First-principles data

crystal & symmetry & case & functional & remark & result \\
\hline
RaCd2As2 & P-3m1 & Si substituting for As, 16.7% Si & hybrid DFT (HSE06) & doubtful & total magnetization of the cell 0.250 μ_B; largest local spin magnetic moment μ$_{spin}$ 0.038 μ_B \\
TiPd$_{3}$Zn$_{2}$ & P4/mmm & - & r2SCAN+D3(BJ)-ATM & - & V/N 14.3 Å3/atom \\
CrPd$_{8}$ & I4/mmm & (100)-oriented surface, 8.2 Å thick layer & r2SCAN+rVV10 & not the ground state & net magnetization 0.25 μB per atom \\
Ag$_{2}$Zn$_{2}$InGa & Pm & - & PET-MAD-S 1.6 (machine-learned potential) & - & G$_{VRH}$ 12.32 GPa; VRH-averaged elastic modulus E 34.83 GPa; mixing enthalpy with respect to P3m1 AgZnGa and P3m1 AgZnIn 5.858 meV/atom; Poisson's ratio ν$_{H}$ in the Hill approximation 0.413; v$_{L}$ (polycrystal) 3.163 km/s; v$_{t}$ (polycrystal) 1.214 km/s \\
Sc$_{2}$PBi & P6$_{3}$/mmc & substitutional Sb on the Bi site (Sb$_\text{Bi}$), on 1 of 8 sublattice sites & DFT-PBEsol & - & ΔE$_{sub}$ -0.40 eV \\
Ba$_{2}$SrSeO$_{6}$ & Fm-3m & (110)-oriented surface, 8.8 Å thick layer & DFT-PBEsol & - & CBM depth below vacuum 3.11 eV \\
HfCuSi$_{2}$ & P4/nmm & (100)-oriented surface, 3.7 Å thick layer & hybrid DFT (HSE06) & doubtful: it includes the strain energy of another functional's geometry & surface energy γ 1.67 J/m2 \\
LaYAu$_{4}$ & - & (101) surface slab, ca. 10 Å thick & TASK & - & vacuum work function 3.79 eV \\
HfZr$_{4}$MoN$_{6}$ & P3m1 & - & HISS & - & density of states N(E) averaged over approximately E$_{F}$ ± 0.4 eV 0.264 states/eV per atom \\
Ca$_{3}$PClBr$_{2}$ & P4/mmm & - & hybrid DFT (HSE06) & - & V/N 28.2 Å3/atom \\
Rh3Pt13 & Amm2 & neutral Rh vacancy (next to 11 Pt and 1 Rh), 32-atom cell & r2SCAN-L & - & density of states N(E) averaged over approximately E$_{F}$ ± 0.4 eV 1.553 states/eV per atom \\
strontium metasilicate & Pm-3m & - & optB86b-vdW & - & calculated maximum bandgap in the neighbourhood of the Fermi energy 2.996 eV; calculated gap between the highest occupied and lowest unoccupied levels 2.996 eV \\